First-principles data

DFT-HSE06 run on CaNi2SiAs (I4mm), neutral arsenic self-interstitial (As_i), 25-atom supercell finished: mean density of states in a window of roughly ±0.4 eV centred on E_F = 0.313 states/eV per atom
DFT-r2SCAN run on V7Ni (Im-3m), copper-on-nickel substitution (Cu_Ni), 1 out of 4 finished: mean density of states in a window of roughly ±0.4 eV centred on E_F = 1.329 states/eV per atom
DFT (LDA) run on La5PSe4 (I4/mmm), neutral selenium-site vacancy (VSe) (site 1 of 2), 30-atom supercell finished: mean density of states in a window of roughly ±0.4 eV centred on E_F = 0.520 states/eV per atom
DFT-HSE06 run on La6Rh2CoAu (R3) finished: mean density of states in a window of roughly ±0.4 eV centred on E_F = 0.660 states/eV per atom
HSEsol run on Co3Pd2 (P6_3/mmc), indium-on-palladium substitution (InPd), 25% In-doped (remark: doubtful: the cell isn't fully relaxed) finished: mean density of states in a window of roughly ±0.4 eV centred on E_F = 0.329 states/eV per atom, spin polarization near the Fermi level = -28.99 %, M_tot per cell = 12.92 μ_B, largest atomic spin magnetic moment = 2.276 μ_B
DFT-r2SCAN run on Nb2Mn3Pd (P6_3/mmc), platinum-on-palladium substitution (PtPd), 1 out of 6 finished: mean density of states in a window of roughly ±0.4 eV centred on E_F = 0.890 states/eV per atom
r2SCAN+rVV10+SOC run on HfNi2Si2 (I4/mmm), K substituting for Hf, 1 in 5 finished: mean density of states in a window of roughly ±0.4 eV centred on E_F = 0.563 states/eV per atom
DFT-r2SCAN run on Rh4NiZnIn2 (P4/mmm) finished: mean density of states in a window of roughly ±0.4 eV centred on E_F = 0.515 states/eV per atom, spin polarization near the Fermi level = -52.90 %, largest atomic spin magnetic moment = 1.152 μ_B
DFT-PBEsol run on CaMg6Cu6 (P6/mmm), neutral antisite calcium on the magnesium sublattice (CaMg) (14-fold site), 39-atom supercell finished: mean density of states in a window of roughly ±0.4 eV centred on E_F = 0.431 states/eV per atom
MGGAC run on CoPtNi2Al4 (I4/mmm) finished: mean density of states in a window of roughly ±0.4 eV centred on E_F = 0.309 states/eV per atom, spin polarization near the Fermi level = -4.91 %, largest atomic spin magnetic moment = 1.449 μ_B
DFT-PBEsol run on HfZrCGe (P-6m2), neutral antisite zirconium on the germanium sublattice (ZrGe) (next to 6 Hf), 32-atom supercell finished: mean density of states in a window of roughly ±0.4 eV centred on E_F = 0.407 states/eV per atom
HSE03 run on SrZn11 (I4_1/amd) finished: mean density of states in a window of roughly ±0.4 eV centred on E_F = 0.184 states/eV per atom
DFT (LDA) run on Ti3Zn2N (P4132) finished: mean density of states in a window of roughly ±0.4 eV centred on E_F = 0.923 states/eV per atom
DFT (LDA) run on CoSn2 (I4/mcm), Ga substituting for Co, 1 in 8 finished: mean density of states in a window of roughly ±0.4 eV centred on E_F = 0.558 states/eV per atom
r2SCAN-L run on Ba3Ca (Fm-3m), neutral calcium self-interstitial (Ca_i), 32-atom supercell finished: mean density of states in a window of roughly ±0.4 eV centred on E_F = 1.532 states/eV per atom
DFT (LDA) run on WVS3Se (Imm2), neutral tungsten-site vacancy (v_W), 24-atom supercell finished: mean density of states in a window of roughly ±0.4 eV centred on E_F = 0.536 states/eV per atom, spin polarization near the Fermi level = -3.16 %, M_tot per cell = 2.041 μ_B, largest atomic spin magnetic moment = 0.509 μ_B
r2SCAN+D3(BJ) run on W3VS6Se2 (Imm2), neutral antisite selenium on the tungsten sublattice (Se_W) (next to 6 S), 24-atom supercell finished: mean density of states in a window of roughly ±0.4 eV centred on E_F = 0.242 states/eV per atom
LAK run on Mg2ZrPt3 (P4/mmm), hafnium-on-zirconium substitution (HfZr), 1 out of 4 finished: mean density of states in a window of roughly ±0.4 eV centred on E_F = 0.464 states/eV per atom
DFT-r2SCAN run on WAl12 (Im-3), Rh substituting for W, 1 in 4 (remark: doubtful) finished: mean density of states in a window of roughly ±0.4 eV centred on E_F = 0.275 states/eV per atom
HISS run on BaIrNiSi2 (I-4m2), cobalt-on-nickel substitution (CoNi), 1 out of 5 finished: mean density of states in a window of roughly ±0.4 eV centred on E_F = 0.292 states/eV per atom
MS-PBEl run on Sc2Mn3Al (R-3m), magnesium-on-scandium substitution (MgSc), 1 out of 8 finished: mean density of states in a window of roughly ±0.4 eV centred on E_F = 0.827 states/eV per atom
DFT-HSE06 run on Ca4PdAg (P4/mcc), Pt substituting for Pd, 1 in 4 finished: mean density of states in a window of roughly ±0.4 eV centred on E_F = 0.558 states/eV per atom
r2SCAN+rVV10 run on Hf2As (P31m), antimony-on-arsenic substitution (SbAs) (site 1 of 2), 1 out of 9 finished: mean density of states in a window of roughly ±0.4 eV centred on E_F = 0.656 states/eV per atom
DFT-PBEsol run on ZrPd14Au (P4/mmm), neutral oxygen at an interstitial site (O_i), 32-atom supercell finished: mean density of states in a window of roughly ±0.4 eV centred on E_F = 1.158 states/eV per atom